Simulation summary

Within r2SCAN, W2B (I4/mcm, #140) is found to have a second-highest principal plasma energy divided by the highest of 0.88, an α_sol (flat surface) of 41 %, a visible light transmittance of a film 200 nm thick of 0.00 %, a LSPR quality factor −ε′/ε″ (λ = 555 nm) of 0.00, a power reflection coefficient at 555 nm of 49 % and an absolute reflectance anisotropy between polarizations at 555 nm of 12 points.
La2In3Bi3 (Pmmm, #47) was studied in r2SCAN+rVV10, where its second-highest principal plasma energy divided by the highest equals 0.87, its α_sol (flat surface) equals 28 %, its visible light transmittance of a film 10 nm thick equals 25 %, its LSPR quality factor −ε′/ε″ (λ = 633 nm) equals 0.72, its power reflection coefficient at 633 nm equals 69 % and its absolute reflectance anisotropy between polarizations at 633 nm equals 8 points.
Within r2SCAN, face-centered cubic Pd is found to have a second-highest principal plasma energy divided by the highest of 1, an α_sol (flat surface) of 24 %, a visible light transmittance of a film 200 nm thick of 0.00 %, a LSPR quality factor −ε′/ε″ (λ = 555 nm) of 0.85, a power reflection coefficient at 555 nm of 70 % and an absolute reflectance anisotropy between polarizations at 555 nm of 0 points.
Zr2Al3 (Fdd2, #43) was studied in r2SCAN, where its second-highest principal plasma energy divided by the highest equals 0.77, its α_sol (flat surface) equals 47 %, its visible light transmittance of a film 10 nm thick equals 24 %, its LSPR quality factor −ε′/ε″ (λ = 633 nm) equals 0.00, its power reflection coefficient at 633 nm equals 52 % and its absolute reflectance anisotropy between polarizations at 633 nm equals 3 points.
Hf4AlSi (I422) was studied in r2SCAN+rVV10, where its second-highest principal plasma energy divided by the highest equals 0.76, its α_sol (flat surface) equals 46 %, its visible light transmittance of a film 10 nm thick equals 28 %, its LSPR quality factor −ε′/ε″ (λ = 633 nm) equals 0.00, its power reflection coefficient at 633 nm equals 47 % and its absolute reflectance anisotropy between polarizations at 633 nm equals 2 points.
YPd5Hg2 (I4/mmm, #139) was studied in r2SCAN, where its second-highest principal plasma energy divided by the highest equals 0.84, its α_sol (flat surface) equals 43 %, its visible light transmittance of a film 10 nm thick equals 23 %, its LSPR quality factor −ε′/ε″ (λ = 633 nm) equals 0.00, its power reflection coefficient at 633 nm equals 52 % and its absolute reflectance anisotropy between polarizations at 633 nm equals 6 points.
PaHfCo2 (I4/mmm, #139) was studied in r2SCAN, where its second-highest principal plasma energy divided by the highest equals 1, its α_sol (flat surface) equals 40 %, its visible light transmittance of a film 200 nm thick equals 0.00 %, its LSPR quality factor −ε′/ε″ (λ = 555 nm) equals 0.00, its power reflection coefficient at 555 nm equals 59 % and its absolute reflectance anisotropy between polarizations at 555 nm equals 1 points.
Nb3Pd (Cmmm, #65) was studied in r2SCAN, where its second-highest principal plasma energy divided by the highest equals 0.84, its α_sol (flat surface) equals 32 %, its visible light transmittance of a film 200 nm thick equals 0.00 %, its LSPR quality factor −ε′/ε″ (λ = 555 nm) equals 0.41, its power reflection coefficient at 555 nm equals 64 % and its absolute reflectance anisotropy between polarizations at 555 nm equals 3 points.
Ta2Nb10RhAu3 (Pmmm, #47) was studied in r2SCAN, where its second-highest principal plasma energy divided by the highest equals 0.99, its α_sol (flat surface) equals 32 %, its visible light transmittance of a film 10 nm thick equals 13 %, its LSPR quality factor −ε′/ε″ (λ = 633 nm) equals 0.21, its power reflection coefficient at 633 nm equals 65 % and its absolute reflectance anisotropy between polarizations at 633 nm equals 2 points.
Hf4TiN4 (I4/m, #87) was studied in r2SCAN, where its second-highest principal plasma energy divided by the highest equals 1, its α_sol (flat surface) equals 37 %, its visible light transmittance of a film 10 nm thick equals 23 %, its LSPR quality factor −ε′/ε″ (λ = 633 nm) equals 0.31, its power reflection coefficient at 633 nm equals 67 % and its absolute reflectance anisotropy between polarizations at 633 nm equals 15 points.
Within r2SCAN, Y3CuO (Cmcm, #63) is found to have a second-highest principal plasma energy divided by the highest of 0.75, an α_sol (flat surface) of 47 %, a visible light transmittance of a film 200 nm thick of 0.00 %, a LSPR quality factor −ε′/ε″ (λ = 555 nm) of 0.37, a power reflection coefficient at 555 nm of 52 % and an absolute reflectance anisotropy between polarizations at 555 nm of 4 points.
TaW (Imma, #74) was studied in r2SCAN, where its second-highest principal plasma energy divided by the highest equals 0.97, its α_sol (flat surface) equals 37 %, its visible light transmittance of a film 10 nm thick equals 22 %, its LSPR quality factor −ε′/ε″ (λ = 633 nm) equals 0.06, its power reflection coefficient at 633 nm equals 56 % and its absolute reflectance anisotropy between polarizations at 633 nm equals 0 points.